At the DFT-HSE06 level, a neutral vacant iridium site (site 3 of 3) in TiIr5 intermetallic (space group #65) (36-atom cell) shows a density of states within about 0.4 eV of the Fermi level of 0.606 states/eV per atom.
At the DFT-PBEsol level, a (110) film of Sr2MgZn (about 14 Å thick (on the ordered crystal's own axes), with Hg for the outermost Zn) shows a density of states within about 0.2 eV of the Fermi level of 0.828 states/eV per atom.
According to DFT-HSE06, the (1 1 0) surface plane of Y2CuGa intermetallic (space group #123) (9.7 Å film) has a work function of 3.45 eV.
At the DFT-r2SCAN level, kesterite Cu2ZnSnS4 shows a lattice constant a of 5.413 Å and a lattice constant c of 10.82 Å. Experiment gives Cu2ZnSnS4 (I-4) a = 5.427, c = 10.84 Å (kesterite).
According to DFT-r2SCAN, Ba2SrIn2As3P (space group Cm) (remark: doubtful) has an electron effective mass of 0.31 m_e.
At the DFT-HSE06 level, the (1 1 0) surface plane of Ta3Mo4Cr intermetallic (space group #123) (4.5 Å film) shows a density of states within about 0.2 eV of the Fermi level of 0.892 states/eV per atom.
According to BEEF-vdW, LaCu3 intermetallic (space group #194) has a density of states within about 0.4 eV of the Fermi level of 0.574 states/eV per atom.
According to DFT-PBEsol, the (11-20) surface plane of Rh2Sn3 intermetallic (space group #194) (4.2 Å film) has a surface energy of 1.18 J/m2.